Calculated properties

unsupported (0001) nanosheet of 6 cation layers taken from the wurtzite polymorph of ZnO (P6_3mc), 2×2 lateral supercell (A = 36 Å²), Cl⁻ anions added on the positive polar face and H⁺ cations on the negative one, 2 per face / r2SCAN+rVV10 (remark: not checked against measurements) / in-plane surface stress τ in the direction of the 6.46 Å cell vector (positive in tension) 0.09 N/m / surface stress τ transverse to the 6.46 Å unit-cell edge (τ > 0 tensile) 0.97 N/m / unsigned shear surface stress along the cell's 6.46 Å side 0.07 N/m